Calculations on 4H-SiC (space group P6₃mc) with 1.56% of the C atoms replaced by Al (7.6×10²⁰ cm⁻³) (ordered array of neutral impurities on hexagonal (h) sites, 4 nearest-neighbor Si, pure host's r2SCAN lattice, local symmetry 3m, spin-orbit coupling neglected) with HSE06 on r²SCAN geometries (remark: not checked against measurements) yield a calculated E_C − E_V of the undoped host of 3.136 eV.
Calculations on an O atom (bonded to 2 Ga and 1 Zn; 2.91 Å from the defect) at an O vacancy holding one H (charge +1; as H on metal; the missing O was bonded to 2 Ga and 2 Zn; nearest metals Ga at 1.7 Å, Zn at 2.5 Å, Zn at 2.7 Å, Zn at 3.4 Å and Ga at 3.6 Å) in gallium zinc oxide (amorphous, 1 Ga per 2 Zn) with HSE06 on r²SCAN geometries (remark: such values missed their lab check; a learned potential made the glass; includes a lasting rearrangement of the glass) yield a C_Q(¹⁷O) of 5.41 MHz.
Calculations on the gas-phase reaction Al(N(CH3)2)(CH3)2 → Al(N(CH3)2)(CH3) + CH3 with r²SCAN-D4//PBE0-D3(BJ) (remark: not checked against measurements) yield an enthalpy of reaction at 298 K of 322.0 kJ mol⁻¹.
Calculations on the complex formed by a substitutional Sb impurity at the Sn site and a substitutional In impurity at the Sn site (SbSn–InSn) in rutile SnO2 (space group P42/mnm) (charge 0, atom: Sb with 6 O at 1.96 to 2.01 Å, part of the defect) with r²SCAN ΔSCF (remark: such values missed their lab check, which had only other elements) yield a Sb 3d core-level shift with respect to Sb_Sn in the +1 charge state of -0.50 eV, an initial-state contribution to the Sb 3d core-level shift relative to substitutional Sb on the Sn site in charge state +1 of -0.52 eV and a final-state contribution to the Sb 3d core-level shift relative to Sb on the Sn site in charge state +1 of 0.02 eV.